First-principles data

formula & space group & method & result \\
\hline
WIrPt & Imm2 & r2SCAN & mean Bader charge (W) 1.16 e; mean Bader charge (Ir) -0.55 e; mean Bader charge (Pt) -0.61 e \\
C10H16Li4N2O10 & P-1, triclinic & r2SCAN+rVV10 & mean Bader charge (Li) 0.90 e; mean Bader charge (C) 0.89 e; mean Bader charge (O) -1.33 e; mean Bader charge (N) -1.11 e; mean Bader charge (H) 0.19 e \\
C16H14 & C2/c & r2SCAN+rVV10 & mean Bader charge (C) -0.03 e; mean Bader charge (H) 0.03 e \\
CuLuO3 & Pnma, orthorhombic & r2SCAN & mean Bader charge (Lu) 2.23 e; mean Bader charge (Cu) 1.30 e; mean Bader charge (O) -1.18 e \\
MgTeO4 & P2/c, monoclinic & r2SCAN & mean Bader charge (Mg) 1.78 e; mean Bader charge (Te) 3.43 e; mean Bader charge (O) -1.30 e \\
Al16Co3Hf4 & P4/mmm, tetragonal & r2SCAN & mean Bader charge (Hf) 1.02 e; mean Bader charge (Co) -3.78 e; mean Bader charge (Al) 0.45 e \\
Pt2MgO6 & P-31m, trigonal & r2SCAN & mean Bader charge (Mg) 1.78 e; mean Bader charge (Pt) 1.81 e; mean Bader charge (O) -0.90 e \\
InCu2Rh5La2 & P4/mbm, tetragonal & r2SCAN & mean Bader charge (La) 1.47 e; mean Bader charge (Rh) -0.64 e; mean Bader charge (Cu) -0.09 e; mean Bader charge (In) 0.43 e \\
Sn2In3RhSc3 & P-62m, hexagonal & r2SCAN & mean Bader charge (Sc) 1.49 e; mean Bader charge (Rh) -1.47 e; mean Bader charge (In) -0.05 e; mean Bader charge (Sn) -1.43 e \\
MgSr6Si2 & Immm, orthorhombic & r2SCAN & mean Bader charge (Sr) 1.11 e; mean Bader charge (Mg) -1.98 e; mean Bader charge (Si) -1.99 e \\
Ga2Ni4Y2Ca & C2/m, monoclinic & r2SCAN & mean Bader charge (Ca) 1.36 e; mean Bader charge (Y) 1.55 e; mean Bader charge (Ni) -0.90 e; mean Bader charge (Ga) -0.43 e \\
Ag8OF6 & R-3, rhombohedral & r2SCAN & mean Bader charge (Ag) 0.67 e; mean Bader charge (O) -1.00 e; mean Bader charge (F) -0.73 e \\
BaLaSn2 & Cmcm & r2SCAN & mean Bader charge (Ba) 1.11 e; mean Bader charge (La) 1.25 e; mean Bader charge (Sn) -1.18 e \\
IrMg3La3 & Fd-3m, cubic & r2SCAN & mean Bader charge (La) 1.15 e; mean Bader charge (Mg) -0.44 e; mean Bader charge (Ir) -2.13 e \\
CuRh6Ti5 & Immm, orthorhombic & r2SCAN & mean Bader charge (Ti) 1.50 e; mean Bader charge (Rh) -1.23 e; mean Bader charge (Cu) -0.11 e \\
In2Zn3Ba3 & Cmcm, orthorhombic & r2SCAN & mean Bader charge (Ba) 1.11 e; mean Bader charge (Zn) -0.63 e; mean Bader charge (In) -0.72 e \\
Sn2Au15Ca2 & R-3m, rhombohedral & r2SCAN & mean Bader charge (Ca) 1.53 e; mean Bader charge (Au) -0.27 e; mean Bader charge (Sn) 0.46 e \\
Bi2Zr8S & C2/m, monoclinic & r2SCAN & mean Bader charge (Zr) 0.60 e; mean Bader charge (Bi) -1.55 e; mean Bader charge (S) -1.68 e \\
PtRh & I4_1/amd, tetragonal & r2SCAN & mean Bader charge (Rh) 0.19 e; mean Bader charge (Pt) -0.19 e \\
Tb5Rh4Ge10 & P4/mbm & r2SCAN & mean Bader charge (Tb) 1.59 e; mean Bader charge (Rh) -0.97 e; mean Bader charge (Ge) -0.41 e \\
RuBaSb2 & Cmcm, orthorhombic & r2SCAN+rVV10 & mean Bader charge (Ba) 1.26 e; mean Bader charge (Ru) -0.62 e; mean Bader charge (Sb) -0.32 e \\
SnThK2S4 & P2/m, monoclinic & r2SCAN+rVV10 & mean Bader charge (K) 0.81 e; mean Bader charge (Th) 2.34 e; mean Bader charge (Sn) 1.08 e; mean Bader charge (S) -1.26 e \\
C16H17NO5S & P-1 & r2SCAN+rVV10 & mean Bader charge (C) 0.30 e; mean Bader charge (H) 0.06 e; mean Bader charge (O) -1.20 e; mean Bader charge (N) -1.22 e; mean Bader charge (S) 1.43 e \\
PtRhNiCo & I-4m2, tetragonal & r2SCAN & mean Bader charge (Co) 0.57 e; mean Bader charge (Ni) 0.26 e; mean Bader charge (Rh) -0.17 e; mean Bader charge (Pt) -0.66 e \\
NiPtGa4 & P4/mmm & r2SCAN & mean Bader charge (Ni) -0.69 e; mean Bader charge (Pt) -1.31 e; mean Bader charge (Ga) 0.50 e \\
PtV2N & R-3m, rhombohedral & r2SCAN & mean Bader charge (V) 1.38 e; mean Bader charge (Pt) -1.02 e; mean Bader charge (N) -1.75 e \\
Ca2AuZn3Al4 & P-4m2 & r2SCAN & mean Bader charge (Ca) 1.38 e; mean Bader charge (Au) -2.15 e; mean Bader charge (Zn) -1.37 e; mean Bader charge (Al) 0.88 e \\
Rh2TiMg & Fm-3m, cubic & r2SCAN & mean Bader charge (Mg) 1.59 e; mean Bader charge (Ti) 1.51 e; mean Bader charge (Rh) -1.55 e \\
In3La8 & C2/m, monoclinic & r2SCAN & mean Bader charge (La) 0.58 e; mean Bader charge (In) -1.55 e \\
Ru2As3 & C2/m, monoclinic & r2SCAN & mean Bader charge (Ru) 0.03 e; mean Bader charge (As) -0.02 e \\
Ir3Ge4 & Pnma & r2SCAN & mean Bader charge (Ir) -0.75 e; mean Bader charge (Ge) 0.57 e \\
RuAc2O5 & I4/m, tetragonal & r2SCAN & mean Bader charge (Ac) 2.31 e; mean Bader charge (Ru) 1.59 e; mean Bader charge (O) -1.24 e \\